{"formula": "CuCrS2", "sg": "R3m", "case": "(11-20) surface, 5.2 Å film", "xc": "DFT (r2SCAN)", "remark": "doubtful: it includes the strain energy of another functional's geometry", "E_surf [J/m2]": 0.81}